Calculations on Co<sub>6</sub>Si<sub>2</sub>B (P-62m) with r2SCAN yield a shear modulus μ of 100 GPa and a tensile modulus of 262 GPa.
With r²SCAN's bands fitted to HSE06's (without spin-orbit coupling), we obtain for MgCd<sub>3</sub>Se<sub>4</sub> (P-43m) (temperature: 600, bands: hse06, carriers: holes, doping: 19) a HSE06 energy gap E<sub>g</sub> of the underlying band structure of 2.04 eV.
Calculations on Nb<sub>3</sub>AuZn (P2<sub>1</sub>3) with r2SCAN yield a mass per unit volume of 10.62 g/cc, a decomposition energy (negative if stable) of 50 meV atom⁻¹, a cohesive energy of 4.94 eV per atom and a N(E<sub>F</sub>) of 0.73 per eV per atom.
With r²SCAN+rVV10, we obtain for the (110) surface of Cs<sub>2</sub>N<sub>2</sub>Cl (C2/m) a surface energy σ of 0.28 J/m2.
With r2SCAN, we obtain for the (310) surface of Ti<sub>4</sub>TaN<sub>4</sub> (I4/m) a surface energy σ of 1.79 J/m2.
Calculations on Sc<sub>4</sub>P<sub>3</sub>S (Cmmm) with r2SCAN yield an average volume per atom of 18.5 A^3/atom.
Calculations on AlAsO<sub>3</sub> (R-3) with r²SCAN+rVV10 yield a minimum directional electron effective mass of 1.18 m₀, a heaviest principal electron mass of 2.79 m₀, an interband spacing to the next-higher band at the electron band edge of 1.02 eV, a smallest splitting between the lowest and next conduction bands near the conduction band minimum of 0.55 eV, an absolute CBM offset between spin channels of 0.00 eV and an effective hole mass m<sub>h</sub>* along the direction of smallest mass of 0.97 m₀.
Calculations on MgHg<sub>2</sub>ZnSe<sub>4</sub> (I-4) with r2SCAN yield a bulk modulus K of 53 GPa.